Simulation summary

| Formula | Space group | System | Method | Surface energy [J/m2] |
|---|---|---|---|---|
| Ga₅Ti₂Zr | I4/mmm | (0 0 1)-oriented surface | DFT (r2SCAN) | 1.60 |